Computed values

Crystal, Case, Method, Remark, Result
"Gd-substituted Al0.83Sc0.17N in the zinc blende structure, with a Gd cation site fraction of 12.5%", "0 GPa, Al34Sc8Gd6N48 quasirandom supercell, single configuration", r²SCAN+rVV10, -, CN_eff(Al) 4.0; average length of bonds to Al 1.915 Å; CN_eff(Sc) 4.0; average length of bonds to Sc 2.074 Å; CN_eff(Gd) 4.0; average length of bonds to Gd 2.232 Å
polar Pca2₁ ZrO2 containing Al on 6.25% of cation sites together with compensating O-site vacancies on 1.56% of O sites, "(111) thin film under +2% biaxial strain, one quasirandom Zr30Al2O63 supercell", r²SCAN+rVV10, the polar phase is strongly distorted, CN_eff(Al) 5.1; average length of bonds to Al 1.914 Å; CN_eff(Zr) 6.4; average length of bonds to Zr 2.139 Å; CN_eff(O) 3.2; average length of bonds to O 2.122 Å